Computed values

TPSS predicts that B on the P site in MgNiP [P63/mmc] (1 out of 8) has a DOS within ~0.4 eV of E_F of 0.449 states/eV per atom.
DFT-HSE06 gives the (100) surface of Y2Co2Ga [Cmmm] (7.4 Å thick) (remark: doubtful) a vacuum work function of 3.35 eV.
DFT-HSE06 gives the (100) surface of Mn3B4 [Immm] (4.4 Å thick) a calculated band-gap energy of 0.00 eV. In the lab, bulk Mn3B4 (Immm) shows a band gap of 0 eV (metallic, no gap).
PBEsol+SOC predicts that the (100) surface of UBiTe [P4/nmm] (4.3 Å thick) has a vacuum work function of 4.21 eV.
DFT-r2SCAN gives Si on the Ge site in NaGaGeS4 [I-4] (1 out of 4) an energy of substitution of -1.08 eV.
DFT-HSE06 predicts that SrRhO6At [P312] has a calculated direct band gap of 2.193 eV.
rev-vdW-DF2 gives the (100) surface of Mg3PdCu [Cmcm] (8.9 Å thick) a vacuum work function of 4.02 eV.
DFT-r2SCAN predicts that Al2S2Se [I41md] has a conduction-band effective mass of 0.40 m0.
DFT-PBEsol gives Ge on the Sb site in skutterudite SrRu4Sb12 (1 out of 24) an energy of substitution of 0.67 eV.
WC gives the (10-10) surface of MgCu3Ga2 [P63/mmc] (10.8 Å thick) a vacuum work function of 4.52 eV.
r2SCAN+SOC gives the (110) surface of Hf5Pd3 [P4/mmm] (4.6 Å thick) a DOS within ~0.2 eV of E_F of 0.967 states/eV per atom.
DFT (LDA) gives Cu on the Pt site (site 2 of 3) in Sr2Pt4Zn3Al [P-4m2] (12.5% Cu substitution) a DOS within ~0.4 eV of E_F of 0.390 states/eV per atom.
DFT-HSE06 gives FrCdP [P4/nmm] an a of 4.552 Å, a unit-cell parameter c of 9.249 Å, a calculated density of 6.349 g/cm3, a mean nearest-neighbour distance of 3.024 Å and a minimum interatomic distance of 2.734 Å.
DFT-r2SCAN predicts that a neutral O-site vacancy in RbLuO2 [P63/mmc] (relative to the pure elements, supercell of 32 atoms) has a ΔE_f of 7.07 eV.
DFT-PBEsol predicts that Ba4Cd2As3P [Cm] has an E_form of -0.89 eV/atom.
DFT-HSE06 gives MgSe (magnesium selenide) [Cm] a conduction-band effective mass of 0.21 m0.
DFT-HSE06 predicts that VRhSb [F-43m] has a DOS within ~0.2 eV of E_F of 0.451 states/eV per atom, a spin polarization near the Fermi level of 29.39 % and a maximum site-projected spin moment of 1.624 μB.
DFT-HSE06 predicts that Nb5Te [Cmmm] (remark: doubtful: it includes the strain energy of another functional's geometry) has an E_form of -0.16 eV/atom.
LAK gives a neutral O interstitial in Pt3Pd3GeSi2 [P3] (27-atom cell) a DOS within ~0.4 eV of E_F of 0.281 states/eV per atom.
DFT-r2SCAN gives MnRh3Pt [P21/m] (remark: not the ground state) a longitudinal sound velocity v_l (polycrystalline) of 5.303 km/s, a polycrystalline transverse sound velocity of 2.907 km/s and a θ_D from elastic constants of 399.2 K.
HISS predicts that the (100) surface of Cu3InSe4 [I-42m] (5.6 Å thick) has a calculated direct band gap of 1.543 eV.
r2SCAN+D3(BJ) gives Ga on the Zn site in wurtz-stannite CZSiS (1 out of 4) an energy of substitution of 1.66 eV.
DFT-PBEsol gives a neutral H interstitial in RbLiTe [P4/nmm] (48-site supercell) a cell spin magnetic moment of 1 μB and a maximum site-projected spin moment of 0.485 μB.
DFT-HSE06 predicts that CaCuPtO4 [Imma] has a calculated largest spacing between adjacent energy levels near the Fermi level of 2.842 eV, a calculated HOMO-LUMO gap of 2.842 eV and a maximum site-projected spin moment of 0.708 μB.
DFT-HSE06 gives Mg3SeS2 [Pm] a calculated band-gap energy of 4.03 eV.
HSEsol predicts that the (100) surface of YbRu2Si2 [I4/mmm] (8.3 Å film) (remark: doubtful: it includes the strain energy of another functional's geometry) has a surface energy γ of 2.34 J m-2.
r2SCAN+D3(BJ)-ATM+SOC gives Ta4AuC3 [P63/mmc] a DOS within ~0.4 eV of E_F of 0.374 states/eV per atom.
DFT-r2SCAN predicts that a neutral N-site vacancy (site 2 of 4) in W2N3 (ditungsten trinitride) [Cm] (30-site supercell) has a DOS within ~0.4 eV of E_F of 0.188 states/eV per atom.
DFT-PBEsol gives the (11-20) surface of Ba2PI [R-3m] (4.7 Å thick) a surface energy γ of 0.45 J m-2.
r2SCAN+D3(BJ)-ATM gives Mo on the Sb site in KB2SbO6 [R-3] (1 out of 4) a cell spin magnetic moment of 1 μB and a maximum site-projected spin moment of 0.630 μB.
HISS gives the (11-20) surface of TiNbMo4Ru2 [R-3m] (6.6 Å thick) (remark: doubtful: it includes the strain energy of another functional's geometry) a surface energy γ of 2.87 J m-2.
DFT-PBEsol predicts that Ti4Ni2P3 [Amm2] has a V/N of 12.8 Å3/atom.